orthorhombic InNa$_5$O$_4$ (010) [Pmmn], t$_{film}$ = 7.6 Å
functional: r2SCAN+D4
E$_{vac}$ − E$_{CBM}$: 1.90 eV

TlSe-type InGaTe2 [I4/mcm], (100) surface, 16.5 Å film
functional: DFT-r2SCAN
E$_{vac}$ − E$_{CBM}$: 4.84 eV